ZnHgTi2O6 [R3], +2.4% uniaxial strain along [0001], other dimensions held; DFT-LDA; calculated minimum direct band gap 2.436 eV
InGaO3 II; DFT (PBEsol) (remark: without LO-TO splitting); top zone-centre optical mode 648 cm⁻¹